When Mn2Pt5Sn (Pbam) is calculated with r2SCAN meta-GGA, the D(E_F) is 0.16 per eV per atom.